DFT results

At the r2SCAN+rVV10//rev-vdW-DF2 level, CH3N(CH3)CH2CH2 surface species on a Ni2Al3(10-11) slab with aluminum termination (remark: the same calculation in rev-vdW-DF2 missed its lab check) shows a formation energy (against CH4(g), NH3(g) and H2(g)) of 2.15 eV.